Crystal & System & Theory & Remark & Result \\
\hline
Ru(0001) covered by a quarter monolayer of hcp-hollow O in a (2×2) structure & band of the C-C stretch of CH bonded to two C and Ru (mixed with the bend of CH bonded to two C and Ru; the 2nd highest in wavenumber of 4 such; 2 modes per cell) at the reacting site after the step RuCp2 → Ru(C5H5)* + C5H5*, 1.0 nm² cell & rev-vdW-DF2 & another conformer than in r2SCAN+rVV10; the product may have lower forms & average length of the stretching bonds 1.454 Å \\
hydroxyl-covered (0001) face of alpha-Al2O3 with 15.3 bridged OH groups/nm² & band of the O-H stretch of hydrogen-bonded OH bonded to two Al and Hf (the higher in wavenumber of 2 such; one mode per cell) at the reacting site after the step O-H* + Hf(OMe)4 → O-Hf(OMe)3* + MeOH, 1.4 nm² cell & PBEsol & the product may have lower forms & average length of the stretching bonds 0.980 Å \\
otherwise H-saturated Ge(110) surface & band of the Ge-H stretch of GeH bonded to three Ge (one mode per cell) beside the reacting site before the step SiH2Cl2(g) → SiHCl2* + H* (at two bonded surface atoms (bare Ge and bare Ge)), 1.4 nm² cell & r2SCAN+rVV10 & - & average length of the stretching bonds 1.550 Å; Cartesian harmonic force constant k coupling the two atoms along their bond 14.3 eV/Å² \\
amorphous InGaZnO4 with a surface OH density of 6.9 nm⁻² & band of the O-H stretch of hydrogen-bonded OH bonded to Ga and In (one mode per cell) at the reacting site before the step O-MoO2Cl* + H2O → O-MoO2(OH)* + HCl (earlier: MoO2Cl2 binds at O-H and loses Cl as HCl), 1.2 nm² cell & r2SCAN+rVV10 & one small patch, and a learned potential made the glass & average length of the stretching bonds 0.983 Å; Cartesian harmonic force constant k coupling the two atoms along their bond 39.7 eV/Å²; hydrogen-to-oxygen distance in the hydrogen bond 1.75 Å \\
zinc-blende ZnS(110), with one H2S for each top Zn, a third of them split into SH and H & band of the less bonded S-H stretch of hydrogen-bonded SH2 bonded to Zn (one mode per cell) at the reacting site before the step S-H* + HfCl4 → S-HfCl3* + HCl, 1.2 nm² cell & rev-vdW-DF2 & - & average length of the stretching bonds 1.379 Å \\
diamond(111), with one H on each top C atom & band of the C-H stretch of CH bonded to three C (the higher in wavenumber of 2 such; 3 modes per cell) at the reacting site after the step C-H* + Hf(NMe2)4 → C-Hf(NMe2)3* + HNMe2, 0.9 nm² cell & PBEsol & the product may have lower forms & average length of the stretching bonds 1.113 Å \\
uncovered (111) face of iridium & band of the C-C stretch of CH3 bonded to C (2 modes per cell) at the reacting site after the step ZnEt2 → ZnEt* + Et*, 1.0 nm² cell & rev-vdW-DF2 & the product may have lower forms & average length of the stretching bonds 1.523 Å \\
OH-terminated α-cristobalite SiO2(101) with 4.9 single Si-OH groups per nm² & band of the Ru-C stretch of CH bonded to two C and Ru (2 modes per cell) at the reacting site before the step O-Ru(EtCp)* + N2H4 → O-Ru(NHNH2)* + EtCpH (earlier: Ru(EtCp)(dmpd) binds at O-H and loses dmpd as Hdmpd; dmpd = 2,4-dimethylpentadienyl), 1.6 nm² cell & r2SCAN+rVV10 & - & average length of the stretching bonds 2.104 Å; Cartesian harmonic force constant k coupling the two atoms along their bond 9.1 eV/Å² \\
uncovered (111) face of rhodium & band of the W-Cl stretch of Cl bonded to W (one mode per cell) at the reacting site after the step WCl5 → WCl4* + Cl*, 1.0 nm² cell & r2SCAN+rVV10 & the product may have lower forms & average length of the stretching bonds 2.286 Å; Cartesian harmonic force constant k coupling the two atoms along their bond 12.1 eV/Å² \\
uncovered (110) face of molybdenum & band of the C-C stretch of CH bonded to two C and Co (mixed with the bend of CH bonded to two C and Co; the higher in wavenumber of 2 such; 2 modes per cell) at the reacting site after the step CoCp(CO)2 → Co(C5H5)(CO)* + CO*, 1.1 nm² cell & rev-vdW-DF2 & the product may have lower forms & average length of the stretching bonds 1.434 Å \\
hydroxylated monoclinic HfO2(-111), with 2.3 terminal OH and 2.3 bridging OH per nm² & band of the Hf-O stretch of OH bonded to two Hf (mixed with the antisymmetric Hf-O stretch of O bonded to four Hf; antisymmetric Hf-O stretch of O bonded to C and two Hf; one mode per cell) at the reacting site after the step O-H* + Hf(OMe)4 → O-Hf(OMe)3* + MeOH, 1.3 nm² cell & r2SCAN+rVV10 & the product may have lower forms & average length of the stretching bonds 2.104 Å; Cartesian harmonic force constant k coupling the two atoms along their bond 7.1 eV/Å² \\
otherwise H-covered Si(110) & band of the Si-H stretch of SiH bonded to Ge and two Si (one mode per cell) beside the reacting site before the step AsH3(g) → AsH2* + H* (at two bonded surface atoms (bare Ge and bare Ge)), 1.3 nm² cell & rev-vdW-DF2 & - & average length of the stretching bonds 1.511 Å \\
H/4H-SiC(0001) (1 ML, Si on-top sites) & band of the symmetric C-H stretch of CH3 bonded to N (6 modes per cell) at the reacting site after the step Si-H* + Hf(NMe2)4 → Si-Hf(NMe2)3* + HNMe2, 1.0 nm² cell & PBEsol & the product may have lower forms & average length of the stretching bonds 1.111 Å \\
adsorbate-free GaAs(110) & band of the antisymmetric C-H stretch of CH3 bonded to Si (6 modes per cell) at the reacting site after the step SiMe3(NMe2) → SiMe3* + NMe2*, 1.4 nm² cell & PBEsol & the product may have lower forms & average length of the stretching bonds 1.104 Å \\
β-Si3N4(0001) with 6.0 NH2/nm² and 6.0 NH/nm² & band of the Si-N stretch of NH2 bonded to Hf and Si (one mode per cell) at the reacting site after the step N-Hf(NH2)(NEtMe)2* + NH3 → N-Hf(NH2)2(NEtMe)* + HNEtMe (earlier: Hf(NEtMe)4 binds at N-H and loses NEtMe as HNEtMe, then NH3 replaces the grafted group's NEtMe with NH2, releasing HNEtMe), 1.5 nm² cell & PBEsol & the product may have lower forms & average length of the stretching bonds 1.766 Å \\
uncovered (111) face of aluminum & band of the Mo-O stretch of O bonded to Al and Mo (one mode per cell) at the reacting site after the step MoO2Cl2 → MoOCl2* + O*, 1.1 nm² cell & r2SCAN+rVV10 & the product may have lower forms & average length of the stretching bonds 1.839 Å; Cartesian harmonic force constant k coupling the two atoms along their bond 21.5 eV/Å² \\